DFT results

r2SCAN meta-GGA run on RbGdMnS₃ (#63) finished: mean spins with what they induce (Gd) = 6.98 μB, mean spins with what they induce (Mn) = 4.85 μB